First-principles data

* Zr$_{3}$N$_{2}$ [R-3c], (0001)-oriented surface, d$_{slab}$ = 5.2 Å: DFT (PBE) density of states within about 0.2 eV of the Fermi level 1.068 states/eV per atom
* AlInN$_{2}$, (11-20)-oriented film, ~8 Å thick, indexed on the ordered crystal's axes, outermost In replaced by Y: r2SCAN meta-GGA ionization potential 3.71 eV
* vacancy-ordered double perovskite Rb2TiCl6 [Fm-3m], (111) surface, 5.9 Å film: DFT (PBEsol) electron affinity 4.42 eV
* In$_{2}$AlCu$_{3}$O$_{6}$ [C2/m], (010)-oriented surface, d$_{slab}$ = 14.2 Å: MACE-MPA-0 (machine-learned potential) surface energy 0.98 J/m²
* PbYPSe [P4/mmm], (110)-oriented surface, d$_{slab}$ = 11.8 Å: PET-OMAD-S (machine-learned potential) surface energy 0.39 J/m²
* MoTiN$_{2}$ [P-3m1]: DFT-LDA density of states within about 0.2 eV of the Fermi level 0.268 states/eV per atom, mean Fermi velocity 3.696 10⁵ m/s
* rocksalt silver(I) chloride [Fm-3m], (110)-oriented surface, d$_{slab}$ = 9.6 Å: HSE06@PBE electron affinity 4.20 eV [experiment: AgCl (Fm-3m): electron affinity = 3 eV]
* SnSi3CGe3 [Amm2]: r2SCAN meta-GGA volume 19.8 Å³ per atom
* SnGeSi$_{2}$O$_{8}$ [Cmm2], neutral O vacancy defect (next to 1 Ge, 1 Si and 1 Sn), 24-site supercell, all Δμ = 0 relative to the elemental phases: DFT (PBEsol) defect formation energy 4.52 eV
* BiSb3Te6 [Cm], sheet, 2 layers: PBE+D3(BJ) electron affinity 4.30 eV
* HfZrSn2S8 [Pm], sheet, 2 layers: DFT-LDA ionization potential 6.79 eV
* PbSi$_{5}$Ge$_{6}$ [P3m1], Sb incorporated on the Ge sublattice (site 2 of 6), 1 out of 18: AM05 (remark: doubtful: it includes the strain energy of another functional's geometry) substitution energy 0.85 eV
* Nb5TeSeS2 [Cm]: GFN1-xTB (tight binding) volume 17.2 Å³ per atom
* marcasite iron ditelluride, (010)-oriented surface, d$_{slab}$ = 9.2 Å: DFT (PBEsol) mean distance to the nearest neighbour 2.495 Å, distance between the film's outermost nuclei 8.245 Å, shortest distance between two atoms 2.452 Å
* Al$_{4}$AsP$_{3}$ [P-43m]: r2SCAN meta-GGA volume 21.1 Å³ per atom
* AlCuCoMn [P4mm], (110)-oriented surface, d$_{slab}$ = 8.3 Å: DFT (PBE) (remark: not the ground state) net moment 1.14 μB per atom
* RbCsO$_{2}$ [Imm2], (100)-oriented surface, d$_{slab}$ = 10.5 Å: HSE06@PBE computed smallest direct gap 2.354 eV
* PtSnSe$_{4}$ [C2/c], two-dimensional (2D) nanosheet, 2 monolayers: optB88-vdW cleavage energy 0.38 J/m²
* pyrite iridium dioxide, (110)-oriented surface, d$_{slab}$ = 3.4 Å: vdW-DF2 work function 4.97 eV
* ReMoNbS$_{6}$, neutral S vacancy defect (next to 2 Mo and 1 Nb) in a sheet, 27-site supercell, all Δμ = 0 relative to the elemental phases: r2SCAN+D3(BJ) defect formation energy 3.08 eV
* CuMn [R-3m], (10-10)-oriented surface, d$_{slab}$ = 4.2 Å: DFT (PBEsol) (remark: doubtful) surface energy 2.52 J/m²
* beta1-ZnNi [P4/mmm], (110)-oriented surface, d$_{slab}$ = 7.5 Å: DFT-LDA work function 4.51 eV
* CeMg2Si2-type Pd$_{2}$BaAs$_{2}$: DFT (PBEsol) volume 21.2 Å³ per atom
* Ga$_{2}$BSb$_{3}$ [Cc]: r2SCAN meta-GGA (remark: doubtful: it includes the strain energy of another functional's geometry) energy of formation 0.03 eV per atom